DFT-r2SCAN predicts that Ho2CuGe4O12 in P-1 has a rms displacement at 298 K (Ho, a) of 0.081 Å, a rms displacement at 298 K (Ho, b) of 0.067 Å, a rms displacement at 298 K (Ho, c) of 0.074 Å, a rms displacement at 298 K (Cu, a) of 0.090 Å, a rms displacement at 298 K (Cu, b) of 0.107 Å and a rms displacement at 298 K (Cu, c) of 0.083 Å. r2SCAN+rVV10 predicts that ordered Ba0.5Ca0.5AgAs in P-3m1 has a rms displacement at 298 K (As, c) of 0.134 Å and a rms displacement at 298 K (As, perpendicular to c) of 0.086 Å.